formula	space group	case	theory	ionisation energy I at the semilocal level [eV]	electron affinity χ from a semilocal functional [eV]
ScTaO4	P21/c	(11-1) surface	r2SCAN+rVV10	7.74	4.59